formula	space group	case	theory	result
ordered Na0.5Li0.5VO3	C2/c, monoclinic	+1% isotropic strain within the (001) plane	PBEsol	first-shell V bond distance (max.) 1.789 angstrom; εzz (z normal to the (001) plane) -0.429 %
Hf2TiVO8	Cm, monoclinic	-1% isotropic strain within the (100) plane	r²SCAN	first-shell V bond distance (max.) 2.170 angstrom; εzz (z normal to the (100) plane) 0.910 %
VPtTe4	P2/m, monoclinic	+1% isotropic strain within the (001) plane	PBE+D3(BJ)	first-shell V bond distance (max.) 2.720 angstrom; εzz (z normal to the (001) plane) -1.062 %
ZrVP	Pnma, orthorhombic	-0.5% isotropic strain within the (100) plane	r²SCAN	first-shell V bond distance (max.) 2.599 angstrom; εzz (z normal to the (100) plane) 0.374 %
InVSe4	Pmn21, orthorhombic	-1.6% isotropic strain within the (001) plane	PBE+D3(BJ)	first-shell V bond distance (max.) 2.560 angstrom; εzz (z normal to the (001) plane) 1.533 %
Te2V2O9	Fdd2, orthorhombic	+2% isotropic strain within the (001) plane	PBE	first-shell V bond distance (max.) 2.104 angstrom; εzz (z normal to the (001) plane) -0.728 %
Magnéli phase V5O9	-	-	PBEsol	first-shell V bond distance (max.) 2.124 angstrom
HfTiV2O8	Imm2	-0.8% biaxial strain in the (001) plane	LDA	first-shell V bond distance (max.) 1.965 angstrom; εzz (z normal to the (001) plane) 0.588 %
HfVSi4	Amm2, orthorhombic	at 20 GPa	PBE	first-shell V bond distance (max.) 2.608 angstrom; relative volume variation -11.11 %
VCuO4	Imma, orthorhombic	uniaxial strain ε = +2% along [001]	r²SCAN	first-shell V bond distance (max.) 1.672 angstrom; mean lateral strain ε_lat -0.087 %
Hf2VS6	C2/m, monoclinic	+1.2% isotropic strain within the (010) plane	PBE+D3(BJ)	first-shell V bond distance (max.) 2.407 angstrom; εzz (z normal to the (010) plane) -0.306 %
VNbO4	Cmmm, orthorhombic	-	PBE	first-shell V bond distance (max.) 2.023 angstrom